Computed values

Q: What does RPBE//rev-vdW-DF2 give for the reaction Ru(acac)3* + O* → Ru(CH3C(O)CHC(CH2)O)(acac)2* + OH* on Ru(10-15) precovered with 5.9 O per nm² (1.69 nm² cell, acac: acetylacetonate) (remark: the layer rearranges into a higher form than its reference, and a lower one may exist; the search may have missed a lower arrangement of the layer)?
A: The Ea relative to separately adsorbed reactants is 1.17 eV.

Q: What does RPBE//rev-vdW-DF2 give for the reaction Al(N(CH₃)₂)3* + CuI* → Al(N(CH₃)₂)3I* + Cu* on Al/Cu-terminated θ-CuAl₂(101) (remark: the path may rise further; only an estimate, as no saddle converged)?
A: The Ea relative to separately adsorbed reactants is 1.31 eV.

Task: estimate the rev-vdW-DF2 result for the surface step MoO(OH)Br₂* + H* → MoOBr₂* + H₂O* on the Mo/Si-terminated (110) surface of tetragonal MoSi₂ (remark: this method missed its lab check; the saddle is only one stage's, and another may be higher; DFT didn't follow the whole path).
Answer: Ea relative to separately adsorbed reactants 1.83 eV

Task: estimate the optB88-vdW//rev-vdW-DF2 result for NiCl₂* + H* ⟶ NiCl* + HCl* on the mixed Ni-Si termination of NiSi(010) with axes b < a < c (remark: the same calculation in rev-vdW-DF2 missed its lab check; the surface itself rearranges).
Answer: Ea relative to separately adsorbed reactants 1.30 eV

Q: What does rev-vdW-DF2 give for the reaction Ir(EtCp)(chd)* + O* → Ir(chd)* + cyclo[C(CH2CH3)(O)CHCHCHCH]* on Ir(211) (chd: 1,3-cyclohexadiene) (remark: this method missed its lab check; an adsorbate's ring lies on the surface, and has nearly left its metal; a much lower path may exist; only an estimate, as no saddle converged)?
A: The Ea relative to separately adsorbed reactants is 3.83 eV.

Task: estimate the r²SCAN+rVV10//rev-vdW-DF2 result for the reaction IrF6* + Si* → IrF5* + SiF* on Si-terminated IrSi(011) (axes b < a < c) precovered with 7.6 Si per nm² (slab area 1.57 × 10⁻¹⁴ cm² per cell) (remark: the same calculation in rev-vdW-DF2 missed its lab check on clean surfaces' barriers; the surface itself rearranges; an adsorbed state may be short-lived; it may split as it lands; only an estimate, as no saddle converged; the top lies below the separated reactants or products).
Answer: Ea relative to separately adsorbed reactants -0.32 eV

Task: estimate the rev-vdW-DF2 result for the reaction Ti(CH3)* + H* → Ti* + CH4* on Si/Ti-terminated Ti5Si3(0001) (remark: this method missed its lab check; the program warned about an electronic state; the saddle is only one stage's, and another may be higher; DFT didn't follow the whole path).
Answer: Ea relative to separately adsorbed reactants 1.67 eV

Task: estimate the rev-vdW-DF2 result for the reaction Mo(CH2CHCH2)Cp(CO)2* + H* → Mo(CH2CHCH2)(CO)2* + CpH* on Mo(321) (remark: this method missed its lab check; an adsorbate's ring lies on the surface, and has nearly left its metal; the barrier may be far too high, as the path may not begin at the reactant's lowest pose; only an estimate, as no saddle converged).
Answer: Ea relative to separately adsorbed reactants 1.22 eV